Simulation summary

formula	space group	case	method	remark	result
Hf1 S1 Se1	P3m1	-	PET-OMat-S+D3(BJ) (machine-learned potential)	-	Voigt–Reuss–Hill shear modulus 28.64 GPa; Young's modulus (Voigt–Reuss–Hill average) 69.60 GPa; C$_{11}$ 130.0 GPa; C$_{12}$ 27.97 GPa; C$_{13}$ 10.96 GPa; C$_{33}$ 50.27 GPa
Se2 Sn1 Zn1	R-3m	-	DFT-PBEsol	-	crystallographic density D$_{x}$ 6.421 g/cm3; nearest-neighbor distance averaged over all atoms 2.747 Å; unit cell dimension a 3.965 Å; c 19.50 Å; ⟨d$_{NN}$⟩ (Sn site, 6-fold coordination) 2.945 Å
Fe2SeS	Pmc21	-	WC	doubtful: it includes the strain energy of another functional's geometry	formation enthalpy -0.31 eV per atom
BaSrZr2O6	P4/mmm	+2% biaxial strain in the (001) plane, other dimensions held	HSE06@PBE	-	calculated smallest valence-to-conduction band gap at the same k-point 5.313 eV